compound & symmetry & case & functional & volume [Å³ per atom] \\
\hline
IrPt3Rh4 & R-3m, No. 166 & 1.5 GPa & HSE06 & 14.1 \\